DFT results

According to TPSS, SnSiGeC3 (space group Cm) (remark: doubtful: it includes the strain energy of another functional's geometry) has a heat of formation of 0.32 eV atom⁻¹.

According to PBE, the point defect Ni_{Co} in AgAs2CaCo (space group I-4m2, no. 119) (sublattice concentration 1/6) has a lattice constant a of 4.190 Å, a c of 10.91 Å, a mean dopant–neighbour distance over the 4 closest atoms of 2.560 Å and an atomic volume change ΔΩ/Ω0 of 0.045 %.

At the PBEsol level, FePd2Co3Ni3 (space group P31m) shows a spin polarization around the Fermi energy of -65.81 %, a largest on-site spin moment of 2.799 Bohr magnetons and a mixing energy relative to FeCoNi and PdCoNi in the P3m1 structure of -20.97 meV/atom.

Experiment gives CsI (Pm-3m) an electron affinity of 0.1 eV. According to PBE, a (110) slab of CsCl-type CsI (space group Pm-3m, no. 221) (film 13.2 angstroms in thickness) has an electron affinity of 1.61 eV.